At the PBEsol level, VTiTaC3 in I4mm (+0.8% biaxial strain in the (001) plane) shows a density of states N(E) averaged over approximately EF ± 0.2 eV of 0.438 states/eV per atom, an energy relative to the unstrained structure of 2.879 meV per atom and a mean in-plane stress σ∥ (positive = tensile) of 5.726 GPa. According to PBEsol, Ru₂FeNi in C2/m, No. 12 has a density of states N(E) averaged over approximately EF ± 0.2 eV of 1.177 states/eV per atom, a mean carrier speed at the Fermi energy of 3.450 10⁵ m/s, a spin polarisation near the Fermi level of -4.78 % and a highest spin moment of any atom of 2.034 Bohr magnetons. According to PBEsol, ReO₃ in P6₃22, No. 182 (+1.5% (0001) biaxial strain) has a density of states N(E) averaged over approximately EF ± 0.2 eV of 0.214 states/eV per atom, an energy relative to the unstrained structure of 4.779 meV per atom and a mean in-plane stress σ∥ (positive = tensile) of 4.505 GPa. At the PBEsol level, Sc₂V₂PdCu in P4/mmm, No. 123 shows a density of states N(E) averaged over approximately EF ± 0.2 eV of 0.843 states/eV per atom. According to rev-vdW-DF2, WNbSe₃Te in P3m1, No. 156 (+2% (0001) biaxial strain) has a density of states N(E) averaged over approximately EF ± 0.2 eV of 0.517 states/eV per atom, an energy relative to the unstrained structure of 9.426 meV per atom and a mean in-plane stress σ∥ (positive = tensile) of 3.440 GPa. According to r2SCAN, Fe₂Co₂N in P4/mmm, No. 123 (+1.6% (001) biaxial strain) has a density of states N(E) averaged over approximately EF ± 0.2 eV of 0.777 states/eV per atom, a spin polarisation near the Fermi level of -74.90 % and a highest spin moment of any atom of 2.816 Bohr magnetons. According to PBEsol, HfTiNbN3 in I4mm (+1.5% biaxial strain in the (110) plane) has a density of states N(E) averaged over approximately EF ± 0.2 eV of 0.355 states/eV per atom, an energy relative to the unstrained structure of 8.929 meV per atom and a mean in-plane stress σ∥ (positive = tensile) of 9.159 GPa. According to PBEsol, half-Heusler CdCuSb (lattice parameters set to MgCuSb values) has a density of states N(E) averaged over approximately EF ± 0.2 eV of 0.307 states/eV per atom and a mean carrier speed at the Fermi energy of 8.701 10⁵ m/s.